With vdW-DF-C09, we obtain for a neutral W antisite on the Si site (W<sub>Si</sub>) (site 1 of 2) in trigonal WSiC<sub>2</sub> (space group P3m1) (32-atom supercell, elemental reference states) (remark: doubtful: it includes the strain energy of another functional's geometry) a formation energy of 2.34 eV.

Calculations on neutral interstitial S (S<sub>i</sub>) in rhombohedral Cd<sub>2</sub>SSe (space group R3m) (28-atom supercell, elemental reference states) with PET-OMAD-S (machine-learned potential) yield a formation energy of 1.28 eV.

Calculations on a neutral Al monovacancy (V<sub>Al</sub>) in tetragonal AlLaO<sub>3</sub> (space group I4/mcm) (40-atom supercell, elemental reference states) with PET-OMat-S (machine-learned potential) yield a formation energy of 11.55 eV.

Calculations on a neutral Ce antisite on the Hf site (Ce<sub>Hf</sub>) in monoclinic HfCeO<sub>4</sub> (space group C2/c) (24-atom supercell, elemental reference states) with MACE-MPA-0 (machine-learned potential) yield a formation energy of 0.68 eV.

With DFT (LDA), we obtain for neutral interstitial Li (Li<sub>i</sub>) in tetragonal SnGeO<sub>2</sub> (space group P4/nmm) (32-atom supercell, elemental reference states) (remark: doubtful: it includes the strain energy of another functional's geometry) a formation energy of 0.14 eV.

Calculations on a neutral Mg antisite on the Zn site (Mg<sub>Zn</sub>) (site 2 of 2) in triclinic ZnCdMg<sub>2</sub>Te<sub>4</sub> (space group P1) (32-atom supercell, elemental reference states) with DFT-PBEsol (remark: doubtful: it includes the strain energy of another functional's geometry) yield a formation energy of -1.06 eV.

With DFT-PBEsol, we obtain for a neutral Nb antisite on the Sr site (Nb<sub>Sr</sub>) in tetragonal NbRuSr<sub>2</sub>O<sub>6</sub> (space group I4/m) (30-atom supercell, elemental reference states) a formation energy of 3.83 eV.

With PET-OMat-S (machine-learned potential), we obtain for a neutral C interstitial in MgY (space group P-6m2) (24-atom cell, Mg-rich) (remark: doubtful: the cells may differ in a second way, such as a distortion that only some of them made, so their differences needn't come from the stated change) a formation energy of -0.71 eV.

Calculations on a neutral Ni antisite on the Zn site (Ni<sub>Zn</sub>) (6-fold site) in hexagonal Zn<sub>2</sub>Ni<sub>3</sub>O<sub>8</sub> (space group P6<sub>3</sub>mc) (26-atom supercell, elemental reference states) with DFT-r2SCAN yield a formation energy of 0.36 eV.

With PET-MAD-S 1.6 (machine-learned potential), we obtain for a neutral Zr vacancy in MgPbZr2S6 (space group Pm) (30-atom cell, from the pure elements) a formation energy of 5.07 eV.

With DFT-PBEsol, we obtain for a neutral Sr monovacancy (V<sub>Sr</sub>) in trigonal AlSrGeH (space group P3m1) (36-atom supercell, elemental reference states) a formation energy of 4.43 eV.

With DFT-PBE, we obtain for neutral interstitial O (O<sub>i</sub>) in orthorhombic IrRhO<sub>4</sub> (space group Cmmm) (24-atom supercell, elemental reference states) (remark: doubtful: it includes the strain energy of another functional's geometry) a formation energy of 3.41 eV.

Calculations on a neutral P monovacancy (V<sub>P</sub>) (next to 3 Al and 1 Ga) in rhombohedral AlGaP<sub>2</sub> (space group R3m) (28-atom supercell, elemental reference states) with DFT-PBE yield a formation energy of 4.10 eV.

Calculations on a neutral Ga antisite on the As site (Ga<sub>As</sub>) (site 3 of 3) in monoclinic GaIn<sub>3</sub>PAs<sub>3</sub> (space group Pm) (32-atom supercell, elemental reference states) with DFT (LDA) (remark: doubtful: it includes the strain energy of another functional's geometry) yield a formation energy of 1.82 eV.

With DFT-PBE, we obtain for a neutral O monovacancy (v<sub>O</sub>) (site 3 of 3) in monoclinic V<sub>2</sub>ZnO<sub>6</sub> (space group C2) (36-atom supercell, elemental reference states) a formation energy of 3.85 eV.

With PET-OMAD-S (machine-learned potential), we obtain for neutral interstitial C (C<sub>i</sub>) in MnP-type PtSi (silicon-rich, 32 atoms/cell) a formation energy of 3.93 eV.